- RuFeRbCl<sub>6</sub> (space group C2): r2SCAN+U+rVV10 calculated minimum direct energy gap 0.61 eV
- MgMn2(PO4)2F2 (space group P-1): r2SCAN+U calculated minimum direct energy gap 1.76 eV
- NpPO<sub>4</sub> (space group P2<sub>1</sub>/c): r2SCAN+U calculated minimum direct energy gap 2.87 eV, calculated band gap in the presence of spin-orbit coupling 2.68 eV
- CdFr<sub>2</sub>S<sub>2</sub> (space group Ibam): r2SCAN+rVV10 calculated minimum direct energy gap 2.46 eV, calculated band gap in the presence of spin-orbit coupling 2.37 eV, calculated minimum direct band gap with spin-orbit coupling 2.42 eV
- BaFeSn2F8 (space group P-1): HSE06 calculated minimum direct energy gap 3.45 eV, calculated band gap in the presence of spin-orbit coupling 3.41 eV
- RbCdI<sub>3</sub>·H<sub>2</sub>O (space group Cc): HSE06 calculated minimum direct energy gap 3.63 eV, calculated band gap in the presence of spin-orbit coupling 3.29 eV, calculated minimum direct band gap with spin-orbit coupling 3.29 eV
- La<sub>2</sub>H<sub>4</sub>Se (space group R-3m): HSE06 calculated minimum direct energy gap 2.98 eV, calculated band gap in the presence of spin-orbit coupling 2.88 eV
- Ba2AlNbO6 (space group Fm-3m): HSE06 calculated minimum direct energy gap 4.49 eV, calculated band gap in the presence of spin-orbit coupling 4.46 eV
- C11H11NOS2 (space group P-1): HSE06 calculated minimum direct energy gap 3.03 eV, calculated band gap in the presence of spin-orbit coupling 3.03 eV
- AuHgCsSe<sub>2</sub> (space group Cmme): HSE06 calculated minimum direct energy gap 2.32 eV, calculated band gap in the presence of spin-orbit coupling 2.00 eV, calculated minimum direct band gap with spin-orbit coupling 2.27 eV
- Bi<sub>2</sub>TbCs<sub>3</sub>Te<sub>6</sub> (space group C2/m): HSE06 (remark: 4f levels left out) calculated minimum direct energy gap 2.33 eV
- TlCrO4 (space group Pnma): HSE06 calculated minimum direct energy gap 3.12 eV, calculated band gap in the presence of spin-orbit coupling 3.04 eV, calculated minimum direct band gap with spin-orbit coupling 3.12 eV
- LiCuMgS2 (space group Pccm): HSE06 calculated minimum direct energy gap 3.44 eV, calculated band gap in the presence of spin-orbit coupling 3.18 eV
- lithium yttrium tungstate (space group P2/c): r²SCAN calculated minimum direct energy gap 4.17 eV, calculated band gap in the presence of spin-orbit coupling 4.03 eV
- PdCaO<sub>3</sub> (space group P6<sub>3</sub>22): HSE06 calculated minimum direct energy gap 3.56 eV, calculated band gap in the presence of spin-orbit coupling 3.40 eV
- NbKI<sub>3</sub>Cl<sub>3</sub> (space group R3m): r2SCAN+rVV10 calculated minimum direct energy gap 0.90 eV, calculated band gap in the presence of spin-orbit coupling 0.67 eV
- Na3La2NpSe6 (space group C2/m): HSE06 calculated minimum direct energy gap 2.22 eV
- C<sub>9</sub>H<sub>6</sub>CoN<sub>6</sub>O<sub>2</sub> (space group C2/m): HSE06 calculated minimum direct energy gap 3.15 eV
- Zr<sub>2</sub>Ba<sub>5</sub>N<sub>6</sub> (space group C2/c): r²SCAN calculated minimum direct energy gap 1.48 eV
- PaNiHgSe<sub>3</sub> (space group P-1): HSE06 calculated minimum direct energy gap 1.22 eV, calculated band gap in the presence of spin-orbit coupling 1.15 eV
- P4S3 (space group Pnma): HSE06 calculated minimum direct energy gap 3.28 eV, calculated band gap in the presence of spin-orbit coupling 3.24 eV
- ZrNb<sub>3</sub>P<sub>6</sub>O<sub>24</sub> (space group R3): HSE06 calculated minimum direct energy gap 0.93 eV
- Ca<sub>7</sub>LiGe<sub>3</sub>H<sub>3</sub> (space group Pnma): HSE06 calculated minimum direct energy gap 1.24 eV, calculated band gap in the presence of spin-orbit coupling 1.23 eV
- Ba2BiCuS5 (space group Cmc21): HSE06 calculated minimum direct energy gap 0.49 eV